DFT results

Crystal & Space group & Case & Method & Remark & Result \\
\hline
Ti-Ta-Nb-Mo compound TiTaNbMo$_{5}$ & Immm, #71 & - & DFT-r2SCAN & - & volume 16.2 Å³/atom \\
Ag$_{6}$BiSbS$_{4}$Se$_{4}$ & P1, #1 & - & DFT-PBEsol & - & volume 25.2 Å³/atom \\
Sr-Mg-Al compound SrMg$_{6}$Al$_{2}$ & P4/mmm, #123 & neutral interstitial B (B$_{i}$), periodic cell with 72 atoms & DFT-r2SCAN & - & density of states within about 0.4 eV of the Fermi level 0.392 states/eV per atom \\
potassium silver gold phosphide (K$_{4}$AgAuP$_{2}$) & C2/m, #12 & neutral K vacancy (V$_{K}$), periodic cell with 32 atoms & DFT-PBEsol & - & net spin moment of the cell 0.936 μB; largest spin moment on one atom 0.064 μB \\
titanium vanadium silicide (Ti$_{2}$VSi$_{6}$) & C222, #21 & - & DFT-HSE06 & doubtful: it includes the strain energy of another functional's geometry & formation energy -0.55 eV/atom \\
hafnium tungsten silicide (Hf$_{2}$WSi$_{2}$) & P4/mbm, #127 & (101)-oriented surface, 13.0 Å thin film & HISS & doubtful: it includes the strain energy of another functional's geometry & surface energy 2.88 J/m2 \\
Ge3Si & Pmc21 & neutral Si vacancy, 32-atom cell, Ge-rich & SevenNet-0 (machine-learned potential) & - & formation energy 1.22 eV \\
magnesium zinc oxide (MgZn$_{6}$O$_{7}$) & I$\bar{4}$m2, #119 & Fe substitutional on Zn (Fe$_{Zn}$) (site 3 of 3), with 8.33% iron & DFT-r2SCAN & doubtful: the moment doesn't fit the electron count, so bands are partly filled on this k-mesh & net spin moment of the cell 4.171 μB; largest spin moment on one atom 3.483 μB \\
PbAt$_{2}$ & R$\bar{3}$m, #166 & nanosheet, 3-layer stack & rev-vdW-DF2 & - & cleavage energy 0.20 J/m2 \\
wurtz-stannite Cu$_{2}$HgSiS$_{4}$ & - & Ru substitutional on Si (Ru$_{Si}$), 1/4 substitution & EV93 & - & calculated widest gap near the Fermi level 0.524 eV; calculated gap between filled and empty levels 0.524 eV \\
V-W compound V$_{4}$W$_{5}$ & I4/mmm, #139 & neutral W on the vanadium site (W$_{V}$), W-rich limit, 27-atom supercell & DFT-HSE06 & doubtful: it includes the strain energy of another functional's geometry & formation energy -0.33 eV \\
lanthanum scandium nickel phosphide (LaScNiP$_{2}$) & P6$_{3}$mc, #186 & (10$\bar{1}$0)-oriented surface, 10.4 Å thin film & DFT-r2SCAN & - & mean distance to the nearest neighbour 2.520 Å; distance between the film's outermost nuclei 9.008 Å; shortest distance between two atoms 2.219 Å \\
ordered InP$_{0.5}$Sb$_{0.5}$ & P$\bar{1}$, #2 & - & DFT-r2SCAN & - & lattice constant a 4.023 Å; lattice constant b 7.859 Å; lattice constant c 10.66 Å \\
niobium selenide (NbSe$_{4}$) & P4/mcc, #124 & (100)-oriented surface, 11.8 Å thin film & DFT-PBEsol & - & mean distance to the nearest neighbour 2.575 Å; distance between the film's outermost nuclei 9.660 Å; shortest distance between two atoms 2.471 Å \\
magnesium scandium chromium sulfide (MgScCrS$_{4}$) & Imma, #74 & Zr substitutional on Sc (Zr$_{Sc}$), 1/4 substitution & DFT-PBEsol & - & substitution energy 1.03 eV \\
Cu-Al compound Cu$_{4}$Al$_{3}$ & R3m, #160 & (11$\bar{2}$0)-oriented surface, 6.8 Å thin film & HISS & - & work function 4.34 eV \\
tin lead mercury selenide (SnPb$_{3}$HgSe$_{5}$) & Cm, #8 & - & DFT-r2SCAN & doubtful: the cells may differ in a second way, such as a distortion that only some of them made, so their differences needn't come from the stated change & volume 28.2 Å³/atom \\
Mn-Co-Ga compound MnCo$_{3}$Ga$_{4}$ & P4/mmm, #123 & Ir substitutional on Co (Ir$_{Co}$) (8-fold site), 1/12 substitution & DFT-PBEsol & - & substitution energy 0.06 eV \\
Fe-Ni-Co-Pt compound Fe$_{11}$Ni$_{2}$Co$_{2}$Pt & P4/mmm, #123 & pair arrangement: intermediate & DFT-PBEsol & - & density of states within about 0.4 eV of the Fermi level 0.955 states/eV per atom; spin polarisation near the Fermi level -46.44 %; net spin moment of the cell 34.42 μB; largest spin moment on one atom 2.735 μB; interaction energy of the pair (negative for attraction) 0.049 eV \\
Y$_{2}$SiSe & R$\bar{3}$m, #166 & - & DFT-PBEsol & - & density of states within about 0.2 eV of the Fermi level 0.266 states/eV per atom; mean Fermi velocity 4.555 10⁵ m/s; shear modulus (Hill average) 41.97 GPa; Young's modulus (Hill average) 105.7 GPa; elastic constant C11 119.3 GPa; elastic constant C12 44.34 GPa \\
Pt-Cu-Al compound Pt$_{2}$CuAl & I4/mmm, #139 & (100)-oriented surface, 8.0 Å thin film & DFT-PBEsol & - & work function 5.00 eV \\
Ni-Au-Sn compound Ni$_{2}$AuSn$_{4}$ & R$\bar{3}$m, #166 & - & vdW-DF3-opt2 & - & density of states within about 0.4 eV of the Fermi level 0.388 states/eV per atom \\
TbNiAl2 & Cmcm & (001) surface, 3.4 Å film & PBEsol+DMFT & - & largest lasting moment of a d shell in the paramagnet 0.057 μB; largest instantaneous moment of a d shell 0.991 μB; mass enhancement of the quasiparticles 1.061 \\
Ba$_{3}$In$_{2}$O$_{4}$S$_{2}$ & I4/mmm, #139 & neutral O vacancy (V$_{O}$), 33-atom host supercell, chemical potentials taken from the elemental phases & DFT-PBEsol & - & formation energy 3.13 eV \\
Mg-Pt-In compound MgPtIn & I4mm, #107 & (100)-oriented surface, 13.9 Å thin film & DFT-HSE06 & - & density of states within about 0.2 eV of the Fermi level 0.198 states/eV per atom \\
V-Co compound V$_{7}$Co$_{6}$ & R$\bar{3}$m, #166 & (10$\bar{1}$1)-oriented surface, 8.0 Å thin film & MEAM (force field) & - & surface energy 2.49 J/m2 \\
Ti-V-W compound Ti$_{2}$V$_{4}$W$_{3}$ & P$\bar{3}$m1, #164 & (10$\bar{1}$1)-oriented surface, 10.2 Å thin film & DFT-r2SCAN & doubtful: the cells may be in different spin or electronic states, so their differences needn't come from the stated change & surface energy 2.53 J/m2 \\
paramontroseite VO$_{2}$ & Pnma, #62 & Ru substitutional on vanadium (Ru$_{V}$), with 25% ruthenium & DFT-r2SCAN & - & density of states within about 0.4 eV of the Fermi level 0.429 states/eV per atom; largest spin moment on one atom 1.003 μB \\
W2S3Te & - & Ta substituting for W (next to 5 S and 1 Te) in a sheet, 1 in 12 & DFT-PBEsol & doubtful: the cell isn't fully relaxed & substitution energy -0.53 eV \\
HfTi3Mo4N4 & I4mm & - & DFT-PBEsol & - & bulk modulus 267 GPa \\
Sc6PTe3Se2 & C2/m & - & DFT-HSE06 & - & density of states within about 0.4 eV of the Fermi level 0.352 states/eV per atom \\
CdZn$_{2}$SSe$_{2}$ & Cm, #8 & - & DD-r2SCANH & - & calculated band gap 2.48 eV \\